DFT results

InGaZnO4 in a low-density amorphous state at 5.53 g/cm³, Ga atom (bonded to 5 O; 3.77 Å from the defect) at interstitial H (charge -1; as a hydroxyl; nearest metals Zn at 2.5 Å, Zn at 2.5 Å, In at 2.6 Å, Ga at 2.7 Å and Ga at 2.9 Å) by LAK on r2SCAN geometries (remark: such values missed their lab check; a learned potential made the glass; metals trap two of the electrons, and in HSE06 such forms are almost never as stable as charge +1) -> quadrupole coupling C_Q of ⁷¹Ga 20.7 MHz